Calculated properties

- corundum (Al<sub>2</sub>O<sub>3</sub>), V<sub>Al</sub>–C<sub>Al</sub>, charge 0, spin 1, about C1 symmetry, nucleus: O with 4 Al at 1.85 to 2.07 Å, 2.45 Å from the atom with the most spin: PBEsol on HSE06 geometries (remark: the ground state is unsure) a<sub>iso</sub>(¹⁷O) -5.19 MHz, anisotropic ¹⁷O hyperfine coupling constant b (A∥ = a + 2b) -12.2 MHz, N↑ − N↓ in the atom's Voronoi cell 0.153 electrons
- monoclinic Ga<sub>2</sub>O<sub>3</sub>, Co<sub>Ga</sub>, charge +1, spin 1/2, on the Ga site with 6 O at a mean 2.00 Å, about Cs symmetry, nucleus: O with 3 Ga at 1.91 to 2.10 Å and 1 Co at 1.95 Å, 1.95 Å from the atom with the most spin, mean of 2 alike: DD-PBE0 on HSE06 geometries a<sub>iso</sub>(¹⁷O) -0.03 MHz, anisotropic ¹⁷O hyperfine coupling constant b (A∥ = a + 2b) 5.65 MHz, ¹⁷O quadrupolar coupling constant C<sub>Q</sub> -4.19 MHz, N↑ − N↓ in the atom's Voronoi cell -0.033 electrons
- monoclinic HfO<sub>2</sub> in P2<sub>1</sub>/c, Fe<sub>Hf</sub>, charge -1, spin 5/2, about C1 symmetry, nucleus: O with 2 Hf at 2.02 to 2.03 Å and 1 Fe at 2.06 Å, 2.06 Å from the atom with the most spin: DFT-HSE06 a<sub>iso</sub>(¹⁷O) -11.2 MHz, anisotropic ¹⁷O hyperfine coupling constant b (A∥ = a + 2b) -3.63 MHz, ¹⁷O quadrupolar coupling constant C<sub>Q</sub> -1.17 MHz, EFG asymmetry parameter η 0.84, N↑ − N↓ in the atom's Voronoi cell 0.120 electrons, PAW-sphere s spin population of the atom 0.007 electrons
- monoclinic ZrO<sub>2</sub> in P2<sub>1</sub>/c, As<sub>Zr</sub>, charge 0, spin 1/2, about C1 symmetry, nucleus: O with 3 Zr at 2.09 to 2.21 Å, 2.51 Å from the atom with the most spin: DD-PBE0 on HSE06 geometries (remark: this charge is never the stable one) a<sub>iso</sub>(¹⁷O) -19.2 MHz, anisotropic ¹⁷O hyperfine coupling constant b (A∥ = a + 2b) -6.57 MHz, ¹⁷O quadrupolar coupling constant C<sub>Q</sub> -1.49 MHz, N↑ − N↓ in the atom's Voronoi cell 0.044 electrons
- alpha-quartz SiO<sub>2</sub> in P3<sub>2</sub>21, O<sub>i</sub>, charge +1, spin 1/2, about C1 symmetry, nucleus: O with 1 O at 1.31 Å and 1 Si at 1.77 Å, part of the defect, 1.31 Å from the atom with the most spin: r2SCAN on HSE06 geometries (remark: in a test radical the isotropic part was over 25% off the all-electron value) a<sub>iso</sub>(¹⁷O) -63.3 MHz, anisotropic ¹⁷O hyperfine coupling constant b (A∥ = a + 2b) -82.4 MHz
- monoclinic HfZrO<sub>4</sub> in Pc, F<sub>O</sub>, polar orthorhombic phase, Hf and Zr in alternate (001) planes, charge 0, spin 1/2, on the O site with 1 Hf and 2 Zr at a mean 2.11 Å, about C1 symmetry, nucleus: O with 2 Zr at 2.01 to 2.21 Å and 1 Hf at 2.09 Å, 2.21 Å from the atom with the most spin: r2SCAN on HSE06 geometries (remark: in a test radical the isotropic part was over 25% off the all-electron value) a<sub>iso</sub>(¹⁷O) -7.81 MHz, anisotropic ¹⁷O hyperfine coupling constant b (A∥ = a + 2b) -3.43 MHz
- ZnO, P<sub>O</sub>, charge 0, spin 1/2, about C1 symmetry, nucleus: O with 4 Zn at 1.97 to 1.98 Å, 3.22 Å from the atom with the most spin: r2SCAN on HSE06 geometries (remark: in a test radical the isotropic part was over 25% off the all-electron value) a<sub>iso</sub>(¹⁷O) -25.3 MHz, anisotropic ¹⁷O hyperfine coupling constant b (A∥ = a + 2b) -10.6 MHz
- monoclinic InGaZnO<sub>4</sub> in P2/m, V<sub>Zn</sub>–Al<sub>Zn</sub>, Ga and Zn ordered in rows, charge 0, spin 1/2, about C1 symmetry, nucleus: O with 1 Ga at 1.90 Å and 1 Zn at 2.00 Å, with the most spin: r2SCAN on HSE06 geometries (remark: this charge is never the stable one; in a test radical the isotropic part was over 25% off the all-electron value) a<sub>iso</sub>(¹⁷O) -88.5 MHz, anisotropic ¹⁷O hyperfine coupling constant b (A∥ = a + 2b) -111 MHz